Computed values

Compound; Case; Functional; Remark; Hafnium 4f7/2 core-electron binding energy shift (ΔCEBE) from the same level in the substrate [eV]
bare monoclinic HfO2(001); "surface Hf atom (bonded to 4 O, and to Cl of the adsorbate; 0.8 Å below the adsorbate-free surface's top heavy atom) beside reacted HCl (split into Cl (on Hf) and H (on O)), coverage 0.95 per nm²"; PBEsol ΔSCF on r²SCAN+rVV10 geometries; "its lab check passed, but had no case like this; the surface is metastable, as it has a lower form; other products may be lower; less sure for a transition metal in a compound"; -0.01